## GaAl₂Sb₃ in Cc
r2SCAN+rVV10 and r2SCAN results
remark: signs depend on the cell's orientation
d11 coefficient: 1.2 pC/N
d12 coefficient: -1.2 pC/N
d13 coefficient: 0.0 pC/N
d15 coefficient: 1.8 pC/N
d24 coefficient: 1.6 pC/N
d26 coefficient: -2.5 pC/N

## Nb₂Co₂GaSb in I4̄2d
DFT (r2SCAN) results
remark: signs depend on the cell's orientation
d14 coefficient: 11.6 pC/N
d36 coefficient: 11.7 pC/N

## MnFeTi2O6 in P1
PBEsol+U results
remark: signs depend on the cell's orientation
d11 coefficient: -0.7 pC/N
d12 coefficient: 0.0 pC/N
d13 coefficient: 0.0 pC/N
d14 coefficient: 2.5 pC/N
d15 coefficient: -1.5 pC/N
d16 coefficient: 1.0 pC/N

## ordered Mg₀.₅Zn₀.₅Se in P4̄m2
r2SCAN+rVV10 and r2SCAN results
remark: signs depend on the cell's orientation
d15 coefficient: -5.9 pC/N
d31 coefficient: -2.0 pC/N

## Zn₂InSbO₆ in R3
DFT (r2SCAN) results
remark: signs depend on the cell's orientation
d11 coefficient: -2.3 pC/N
d14 coefficient: -0.5 pC/N
d15 coefficient: -5.9 pC/N
d22 coefficient: -0.1 pC/N
d31 coefficient: -1.8 pC/N
d33 coefficient: -0.5 pC/N

## SnNbO₄ in Cm
DFT (r2SCAN) results
remark: signs depend on the cell's orientation
d11 coefficient: -6.0 pC/N
d12 coefficient: 6.3 pC/N
d13 coefficient: 6.1 pC/N
d15 coefficient: 0.2 pC/N
d24 coefficient: 25.0 pC/N
d26 coefficient: 8.3 pC/N

## GaAl₂P₃ in Cc
DFT (r2SCAN) results
remark: signs depend on the cell's orientation
d11 coefficient: -0.2 pC/N
d12 coefficient: 0.2 pC/N
d13 coefficient: 0.0 pC/N
d15 coefficient: -0.4 pC/N
d24 coefficient: -0.3 pC/N
d26 coefficient: 0.6 pC/N

## stannite-type Cu₂CoSnS₄
r2SCAN and PBEsol+U results
remark: signs depend on the cell's orientation
d14 coefficient: -1.1 pC/N
d36 coefficient: 0.3 pC/N